Simulation summary

Within r²SCAN+U, Bi2CoRuO8 [Cmmm] is found to have a mean Bader basin volume V_Bader of Bi of 13.5 Å^3, a mean Bader basin volume V_Bader of Co of 9.4 Å^3, a mean Bader basin volume V_Bader of Ru of 10.6 Å^3 and a mean Bader basin volume V_Bader of O of 12.6 Å^3. TaCrSr2O6 [No. 87] was studied in r²SCAN+U, where its mean Bader basin volume V_Bader of Sr equals 15.6 Å^3, its mean Bader basin volume V_Bader of Cr equals 7.4 Å^3, its mean Bader basin volume V_Bader of Ta equals 8.7 Å^3 and its mean Bader basin volume V_Bader of O equals 12.5 Å^3.